Computed values

## Li2MnN2 (P-3m1), C substituting for N, 4.17% C
DFT (PBEsol) results
net spin magnetization integrated over the cell: 35 μ_B
largest on-site spin moment: 2.473 μ_B